- In₃Ga₃NP₄As (P1): r2SCAN meta-GGA harmonic average of the effective mass of holes over crystal directions 0.255 mₑ, alloy formation enthalpy from the R3 parent compounds In₆NP₄As and Ga₆NP₄As -12.82 meV per atom
- Zn2SiGeP4 (I-4): GLLB-SC harmonic average of the effective mass of holes over crystal directions 0.333 mₑ
- ordered Sn₀.₅Si₂.₅N₄ (F-43m): HSE06 hybrid DFT harmonic average of the effective mass of holes over crystal directions 0.827 mₑ, alloy formation enthalpy from the Fd-3m parent compounds Si₃N₄ and Sn₃N₄ 84.66 meV per atom
- ZrW2O8 (P-3m1): HSE12s+SOC (remark: doubtful) harmonic average of the effective mass of holes over crystal directions 2.865 mₑ
- BaSr₂CaSb₂O (I4mm): DFT (PBEsol) harmonic average of the effective mass of holes over crystal directions 0.236 mₑ, G_VRH 23.71 GPa, VRH Young's modulus 58.89 GPa, elastic stiffness coefficient c11 82.92 GPa, elastic stiffness coefficient c12 22.67 GPa, elastic stiffness coefficient c13 22.32 GPa
- BeCdSnSiP4 (I-4): MS2 harmonic average of the effective mass of holes over crystal directions 0.284 mₑ
- MgCd₂STeSe (C2/c): r2SCAN meta-GGA (remark: doubtful) harmonic average of the effective mass of holes over crystal directions 0.410 mₑ
- La₅NO₂S₄ (C2/m): DFT (PBEsol) harmonic average of the effective mass of holes over crystal directions 1.912 mₑ
- beta-Sn3N4 (P63/m): MS2 (remark: doubtful) harmonic average of the effective mass of holes over crystal directions 2.376 mₑ
- ordered Zn₀.₇₅Cd₀.₂₅Se₀.₁₂₅Te₀.₈₇₅ (Pmm2): DFT (PBEsol) harmonic average of the effective mass of holes over crystal directions 0.171 mₑ, median optical excitation energy 4.281 eV, alloy formation enthalpy from the Pmm2 parent compounds Zn₈SeTe₇ and Cd₈SeTe₇ 22.61 meV per atom
- Li₂ZnHfS₄ (P-42m): DFT (PBEsol) (remark: doubtful) harmonic average of the effective mass of holes over crystal directions 1.287 mₑ
- RbTlIn₂I₃Cl (Pm): HSE06 hybrid DFT (remark: doubtful) harmonic average of the effective mass of holes over crystal directions 0.465 mₑ